Relaxed structures from a DFT study of one impact of a neutral 25 eV F atom on Si(100)-(2×1), with one Br on each dimer atom; incident along the normal, on a line that passes 0.93 Å from Br 2.1 Å above the top and 0.70 Å from Si at the top

They can include metastable forms, forms that only their symmetry keeps from distorting, and reference structures, such as a clean host or a free molecule. Many lattices were held, and may come from another functional. Learned potentials proposed many of the starting structures, and made any amorphous part.

A slab after an impact (16 Br, 1 F, 32 H and 144 Si atoms, net moment 1 μB), relaxed in r2SCAN with the first 64 atoms held:
193
Lattice="10.8715 10.8715 0 -10.8715 10.8715 0 0 0 27.7" pbc="T T F"
H 0.806 0.806 2.004
H 1.912 1.912 2.004
H -1.914 3.522 2
H 3.524 3.524 2.004
H -0.804 4.632 2
H 4.63 4.63 2.004
H -4.63 6.241 2.004
H 0.804 6.24 2
H 6.242 6.242 2.004
H -3.524 7.348 2.004
H 1.914 7.349 2
H 7.348 7.348 2.004
H -7.35 8.958 2
H -1.912 8.959 2.004
H 3.522 8.958 2
H 8.959 8.959 2.004
H -6.24 10.067 2
H -0.806 10.066 2.004
H 4.632 10.067 2
H 10.066 10.066 2.004
H -4.632 11.676 2
H 0.806 11.677 2.004
H 6.24 11.676 2
H -3.522 12.785 2
H 1.912 12.784 2.004
H 7.349 12.785 2
H -1.914 14.394 2
H 3.524 14.395 2.004
H -0.804 15.503 2
H 4.63 15.502 2.004
H 0.804 17.111 2
H 1.914 18.221 2
Si 0 0 2.927
Si -2.718 2.718 2.927
Si 2.718 2.718 2.927
Si -5.436 5.436 2.927
Si 0 5.436 2.927
Si 5.436 5.436 2.927
Si -8.154 8.154 2.927
Si -2.718 8.154 2.927
Si 2.718 8.154 2.927
Si 8.154 8.154 2.927
Si -5.436 10.872 2.927
Si 0 10.872 2.927
Si 5.436 10.872 2.927
Si -2.718 13.589 2.927
Si 2.718 13.589 2.927
Si 0 16.307 2.927
Si -1.359 1.359 4.286
Si -4.077 4.077 4.286
Si 1.359 4.077 4.286
Si -6.795 6.795 4.286
Si -1.359 6.795 4.286
Si 4.077 6.795 4.286
Si -9.513 9.513 4.286
Si -4.077 9.513 4.286
Si 1.359 9.513 4.286
Si 6.795 9.513 4.286
Si -6.795 12.231 4.286
Si -1.359 12.231 4.286
Si 4.077 12.231 4.286
Si -4.077 14.948 4.286
Si 1.359 14.948 4.286
Si -1.359 17.666 4.286
Si -0.004 2.718 5.643
Si -2.723 5.443 5.626
Si 2.718 5.436 5.648
Si -5.435 8.151 5.648
Si -0.002 8.155 5.624
Si 5.436 8.153 5.647
Si -8.151 10.869 5.624
Si 2.717 10.873 5.624
Si 8.155 10.875 5.643
Si -5.435 13.588 5.622
Si 0.001 13.588 5.65
Si 5.429 13.594 5.625
Si -2.717 16.307 5.622
Si 2.72 16.307 5.648
Si 0.002 19.023 5.624
Si -2.717 10.871 5.65
Si -1.38 4.09 6.98
Si -4.061 6.79 7.003
Si 1.342 6.81 6.985
Si -6.804 9.521 6.989
Si -1.342 9.5 6.995
Si 4.063 9.529 6.985
Si -9.504 12.215 6.978
Si -4.092 12.245 6.988
Si 1.373 12.216 6.994
Si 6.784 12.252 6.979
Si -6.778 14.934 6.984
Si 4.083 14.933 7.001
Si -1.373 14.963 6.988
Si -4.062 17.65 6.986
Si 1.352 17.678 6.989
Si -1.343 20.376 6.978
Si -2.746 2.748 8.342
Si -5.409 5.409 8.347
Si -0.031 5.454 8.327
Si -8.176 8.18 8.346
Si 2.693 8.179 8.337
Si -10.843 10.844 8.339
Si -5.455 10.889 8.341
Si 5.419 10.904 8.326
Si -8.138 13.564 8.324
Si -2.746 13.618 8.342
Si -5.407 16.278 8.342
Si -0.016 16.327 8.339
Si -2.692 19.011 8.324
Si -2.689 8.144 8.364
Si 0.027 10.847 8.352
Si 2.729 13.563 8.364
Si -1.359 1.358 9.601
Si 1.356 4.079 9.599
Si -6.79 6.796 9.616
Si 4.078 6.795 9.605
Si 6.792 9.516 9.599
Si -1.361 12.238 9.618
Si -4.059 9.546 9.653
Si -6.816 12.216 9.74
Si 1.33 14.935 9.654
Si -1.344 17.687 9.739
Si -4.078 4.078 9.789
Si -1.356 6.775 9.77
Si -9.512 9.512 9.783
Si 1.364 9.509 9.78
Si 4.097 12.228 9.769
Si -4.076 14.947 9.782
Si 0.001 2.717 10.918
Si 2.714 5.437 10.921
Si -5.426 8.159 10.937
Si 5.434 8.159 10.922
Si 8.154 10.871 10.918
Si 2.716 16.305 10.937
Si -2.697 10.923 10.993
Si -0.048 13.574 10.996
Si 0.015 8.117 11.149
Si 2.758 10.856 11.149
Si -5.465 13.557 11.122
Si -2.686 16.337 11.121
Si -2.718 5.438 11.179
Si -8.152 10.871 11.167
Si 5.436 13.59 11.178
Si 0 19.023 11.167
Si 1.295 1.428 12.404
Si -1.289 4.006 12.402
Si 4.007 4.113 12.367
Si 1.447 6.725 12.434
Si -4.142 6.867 12.428
Si 6.759 6.864 12.365
Si -6.727 9.446 12.413
Si 4.149 9.427 12.439
Si -1.418 9.519 12.381
Si 9.446 9.579 12.402
Si -4.059 12.209 12.448
Si 6.866 12.16 12.407
Si 1.356 12.288 12.378
Si 4.008 15.015 12.422
Si 1.423 17.598 12.416
Si -1.34 14.93 12.452
Si 4.996 5.877 13.533
Si -0.503 0.503 13.604
Si -2.209 2.211 13.609
Si 2.215 3.225 13.611
Si 0.502 4.93 13.608
Si -5.941 5.941 13.622
Si 3.295 7.577 13.639
Si -7.652 7.651 13.619
Si -3.225 8.674 13.631
Si 7.652 8.654 13.605
Si -4.941 10.38 13.631
Si 5.949 10.364 13.615
Si -0.135 11.008 13.626
Si 2.204 14.095 13.623
Si 0.494 15.808 13.631
Si -3.051 13.922 13.702
F -1.19 12.063 14.242
Br 0.788 10.076 15.38
Br -5.316 16.188 15.606
Br -2.719 2.719 15.712
Br 2.718 2.728 15.717
Br -0.044 5.486 15.694
Br -8.155 8.162 15.724
Br -5.454 10.898 15.729
Br 5.419 10.881 15.712
Br 2.66 13.552 15.73
Br 0.006 16.321 15.737
Br 5.442 16.297 15.724
Br -2.717 19.01 15.708
Br 0.003 21.737 15.708
Br -2.705 8.237 15.75
Br 3.089 7.775 15.852
Br -2.843 13.732 15.906
